- interface between Ba₃Sr and amorphous zirconia: r2SCAN (remark: a learned potential made the glass; this method failed a lab check: effective work function on HfO₂) WF_eff 3.568 eV
- monoclinic InGa₃N₄ (010) [wurtzite (11-20)] on rhombohedral strontium cyanamide (011̄2): r²SCAN+rVV10 interfacial work of separation 0.97 J/m2, shortest nearest-neighbor distance across the interface 2.09 Å, interface dipole potential step ΔV 1.87 eV
- R-3m NaHoS2(0001) on R-3m YOF(0001): r²SCAN+rVV10 interfacial work of separation 0.45 J/m2, shortest nearest-neighbor distance across the interface 2.44 Å, interface dipole potential step ΔV -0.96 eV
- Nb(110) on YF3(010) (β-YF3 structure): r²SCAN+rVV10 with HSE06 band edges Schottky barrier to the conduction band 3.30 eV
- chromium monoboride/β-Ga₂O₃ (010) Schottky junction: r²SCAN with HSE06 band edges (remark: this method failed its lab check) Schottky barrier to the conduction band 0.51 eV, Schottky barrier to the valence band 3.67 eV
- interface between palladium (001) and aluminum nitride (112̄0): r²SCAN+rVV10 with HSE06 band edges Schottky barrier to the conduction band 3.39 eV
- ferroelectric orthorhombic hafnium oxide (110)/orthorhombic Si₂CN₄ (100) stack: r²SCAN+rVV10 with HSE06 band edges Ev(film) - Ev(substrate) -0.74 eV, Ec(film) - Ec(substrate) -0.47 eV
- amorphous alumina on top of silicon: dielectric-dependent PBE0 (remark: a learned potential made the glass; this method failed its lab check) computed insulator band gap 7.250 eV
- WRh₃/zinc oxide (0001̄) Schottky junction: r2SCAN interface energy 2.12 J/m2
- titanium trialuminide/AlGaAs₂ (001) Schottky junction: r²SCAN with HSE06 band edges (remark: this method failed its lab check) Schottky barrier to the conduction band 0.52 eV, Schottky barrier to the valence band 1.22 eV
- amorphous Sc₀.₈Er₀.₂O₁.₅ on top of silicon: r²SCAN with hybrid band edges (remark: a learned potential made the glass; this method failed its lab check; 4f levels left out) Ec(insulator) - Ec(semiconductor) 1.636 eV, Ev(semiconductor) - Ev(insulator) 3.205 eV
- hexagonal niobium diselenide (0001) on rhombohedral RbErS₂ (0001): r²SCAN+rVV10 shortest nearest-neighbor distance across the interface 3.32 Å, interface dipole potential step ΔV 4.03 eV
- interface between hafnium (0001) and sodium fluoride (110): r²SCAN+rVV10 with HSE06 band edges Schottky barrier to the conduction band 1.64 eV
- F-43m BP(111)B on F-43m GaN(111)A, fit 3: r²SCAN+rVV10 interfacial work of separation 4.66 J/m2, distance between the closest film and substrate atoms 1.72 Å, interfacial dipole shift 0.52 eV
- tetragonal SrGa₄ (112) contact on tetragonal Sr₂ZnN₂ (001): r²SCAN+rVV10 with HSE06 band edges (remark: this method failed a lab check: a barrier's change between two metals on one substrate) Schottky barrier to the conduction band 0.62 eV, Schottky barrier to the valence band 1.00 eV
- W dopant on the interfacial Ti site of the TiN(001)/Si(001) contact, 0.67×10¹⁴ atoms/cm²: r2SCAN (remark: an idealized interface; this method failed its lab check) n-SBH shift relative to the undoped interface -0.01 eV
- amorphous SiO₂/largely crystalline HfO₂ with a mixed oxide layer of 75% B and 25% In: r2SCAN (remark: a learned potential made the glass) shift in threshold voltage -0.153 V, thickness increase 2.255 Å, energy per cation relative to the crystalline oxide 0.195 eV
- cubic lanthanum aluminate (110)/vacancy-ordered double perovskite cesium zirconium chloride (110) stack: r²SCAN+rVV10 with HSE06 band edges Ev(film) - Ev(substrate) 1.22 eV, Ec(film) - Ec(substrate) 1.16 eV
- interface between platinum silicide and amorphous alumina: r2SCAN (remark: a learned potential made the glass; this method failed a lab check: effective work function on HfO₂) WF_eff 4.491 eV
- F as an interstitial at the interface of NiSi2(001) on Si(001), 1.69×10¹⁴ per cm²: r2SCAN (remark: another sort of site lies lower; an idealized interface; this method failed its lab check) solute segregation energy ΔE_seg referenced to a bulk-like site in Si -1.08 eV, E_seg (relative to bulk NiSi₂) -2.34 eV, energy to move the dopant from the silicon interior to the NiSi₂ interior 1.26 eV, n-SBH shift relative to the undoped interface 0.18 eV
- amorphous Si₀.₇Zn₀.₃O₁.₇ on top of 3C-SiC: r2SCAN (remark: a learned potential made the glass; this method failed its lab check) insulator density 2.815 g/cc, relative permittivity of the insulating film at optical frequencies 2.365
- cubic niobium-tin (100) on monoclinic HZO (001) [ferroelectric hafnia (100)]: r²SCAN+rVV10 shortest nearest-neighbor distance across the interface 2.18 Å, interface dipole potential step ΔV -0.42 eV
- interface between Mo₃Pb and amorphous hafnium oxide: r2SCAN (remark: a learned potential made the glass; this method failed a lab check: effective work function on HfO₂) WF_eff 4.252 eV
- half-Heusler ZrCoBi (110)/monoclinic zirconium trisulfide (001) stack: r²SCAN+rVV10 with HSE06 band edges Ev(film) - Ev(substrate) 1.00 eV, Ec(film) - Ec(substrate) 0.33 eV
- trigonal magnesium hydroxide (0001) on cubic cobalt disilicide (111): r²SCAN+rVV10 (remark: an idealized interface; this method failed its lab check) frozen-ion inverse interfacial capacitance 4.0 m²/F, clamped-ion EOT penalty 1.4 Å
- interface between crystalline beryllium and amorphous alumina: r²SCAN with HSE06 band edges (remark: a learned potential made the glass; doubtful) Schottky barrier to the valence band 3.792 eV
- Fd-3m Ge(110) on R3m BaTiO3(11-20): r²SCAN+rVV10 with HSE06 band edges Ev(film) - Ev(substrate) 3.66 eV, Ec(film) - Ec(substrate) 0.66 eV [measured: the interface of Ge with BaTiO3: conduction band offset = 0.1 eV (in size, approximate; epitaxial a-axis film on Ge with half-monolayer Sr template)]
- Fm-3m ScSe(100) on P63mc CdSe(10-10): r²SCAN+rVV10 with HSE06 band edges (remark: this method failed a lab check: a barrier's change between two metals on one substrate) Schottky barrier to the conduction band -0.33 eV, Schottky barrier to the valence band 1.79 eV
- tetragonal copper indium diselenide (110)/rhombohedral KErTe₂ (101̄1) stack: r²SCAN+rVV10 with HSE06 band edges (remark: 4f levels left out) Ev(film) - Ev(substrate) -0.17 eV, Ec(film) - Ec(substrate) -1.08 eV
- interface between nickel monoaluminide (110) and osmium diboride (210): r²SCAN+rVV10 interfacial work of separation 3.02 J/m2, interfacial work of adhesion (bounded above by 2γ of the metal) 3.02 J/m2, contact angle 59 °, interfacial separation 1.31 Å
- amorphous Ca0.7Si0.3O1.3 on GaN: r²SCAN with hybrid band edges (remark: a learned potential made the glass; this method failed a lab check: barrier for electrons) Ec(insulator) - Ec(semiconductor) 2.311 eV
- orthorhombic strontium zirconate (010) on hexagonal molybdenum mononitride (101̄0): r²SCAN+rVV10 (remark: this method missed its lab check) film-normal component of the film material's bulk static dielectric tensor 36.0, ion-clamped dielectric constant of the film's bulk crystal perpendicular to the film plane 4.25